{"formula": "La2SiO5", "sg": "C2/c", "case": "+3% equibiaxial strain in (001), other strain components zero", "xc": "PBEsol", "remark": "doubtful", "hole effective mass (harmonic mean over directions) [mₑ]": 2.580}
{"formula": "MnSe", "sg": "P6_3/mmc", "case": "lattice parameters set to MnTe values", "xc": "LDA", "largest single-site spin moment (m_max) [μ_B]": 4.040}
{"formula": "SiBr4", "sg": "I-43m", "case": "P = 0.5 GPa", "xc": "HSE06+D3", "remark": "doubtful: two programs disagree under rev-vdW-DF2", "volume change [%]": -11.19}
{"formula": "Ga4TeSe3", "sg": "P6_3mc", "case": "+1.5% uniaxial deformation along [1-100], cell otherwise fixed", "xc": "rev-vdW-DF2", "mean nearest-neighbour distance [angstrom]": 2.499, "minimum first-shell coordination distance d_min of Te [angstrom]": 2.635, "maximum first-shell Te–neighbour separation r_max [angstrom]": 2.643}
{"formula": "VTlF8", "sg": "Amm2", "case": "+2% uniaxial deformation along [001], cell otherwise fixed", "xc": "GW (G0W0@r2SCAN)", "theoretical direct band gap [eV]": 4.848}
{"formula": "C15H10O2", "sg": "P-1", "xc": "HSE06+D3", "maximum first-shell C–neighbour separation r_max [angstrom]": 1.482}
{"formula": "WS2", "case": "2D form, in-plane ε_xx = ε_yy = -1%", "xc": "WC", "energy relative to the unstrained structure [meV atom⁻¹]": 3.330, "mean normal membrane stress (tension positive) [N/m]": -1.896}
{"formula": "BiSnPbBaO6", "sg": "F-43m", "xc": "r²SCAN", "ΔE_f [eV per atom]": -1.76}
{"formula": "C6H5AsO3", "sg": "P2_1/m", "case": "P = 1 GPa", "xc": "HSE06+D3", "theoretical E_g [eV]": 3.11}
{"formula": "GaNiIrAl", "sg": "F-43m", "xc": "PBEsol", "cell volume per atom [A^3/atom]": 13.0}
{"formula": "SnCdPb4S6", "sg": "P2/m", "xc": "HSE06", "theoretical direct band gap [eV]": 0.376}
{"formula": "WAs2", "sg": "Cmc2_1", "case": "[001] axis strained uniaxially by -0.5%", "xc": "LDA", "density of electronic states g(E) within roughly 0.2 eV on either side of the Fermi level [states/eV per atom]": 0.217}
{"formula": "TiWSi2C4", "sg": "P3m1", "case": "P3m1 ordering, 30% unlike pairs", "xc": "WC", "remark": "doubtful: it includes the strain energy of another functional's geometry", "ΔE_f [eV per atom]": 0.08}
{"formula": "Mo2RuCo5", "sg": "Amm2", "xc": "revTPSS", "remark": "doubtful: it includes the strain energy of another functional's geometry", "ΔE_f [eV per atom]": -0.02}
{"formula": "Zr2SeS", "sg": "P2_1/m", "xc": "PBEsol", "ρ [g/cm3]": 6.591, "mean nearest-neighbour distance [angstrom]": 2.604}
{"formula": "NiEuSi3", "sg": "I4mm", "case": "lattice parameters set to EuNiGe3 values", "xc": "PBEsol", "mean nearest-neighbour distance [angstrom]": 2.513, "mean radius of the first coordination shell around the silicon site [angstrom]": 2.356}
{"formula": "AuYSrS3", "sg": "Cmcm", "xc": "MACE-MPA-0+D3(BJ) (machine-learned potential)", "Voigt–Reuss–Hill shear modulus [GPa]": 23.97, "Young's modulus (Voigt–Reuss–Hill average) [GPa]": 63.29, "structural energy difference relative to the P21/m form [meV atom⁻¹]": -17.01, "Voigt-Reuss-Hill Poisson ratio ν_VRH": 0.321, "longitudinal wave velocity of the polycrystalline aggregate [km s⁻¹]": 3.917, "transverse acoustic velocity v_T in polycrystalline form [km s⁻¹]": 2.013}
{"formula": "Ti3As", "sg": "Pm-3n", "xc": "PBEsol+DMFT", "theoretical E_g [eV]": 0.00}
{"formula": "PtSn2S3Se3", "sg": "P3m1", "xc": "CAM-B3LYP", "remark": "doubtful: the step to a band edge, which was taken from another method's bands, may not hold here", "theoretical E_g [eV]": 3.49}
{"formula": "PbSnMo6", "sg": "Pm-3", "case": "(001) biaxial strain, ε = +0.75%", "xc": "r²SCAN", "cell volume per atom [A^3/atom]": 17.0}
{"formula": "Pt3W", "sg": "Pm-3n", "xc": "r²SCAN", "density of electronic states g(E) within roughly 0.2 eV on either side of the Fermi level [states/eV per atom]": 0.310}
{"formula": "MnIr8", "sg": "I4/mmm", "xc": "HSE06", "ΔE_f [eV per atom]": -0.08}
{"formula": "ZrCuF6", "sg": "P2/c", "xc": "PBEsol", "cell volume per atom [A^3/atom]": 14.4}
{"formula": "PbFe2", "sg": "P-3m1", "xc": "PET-OMat-S (machine-learned potential)", "B_0 [GPa]": 95}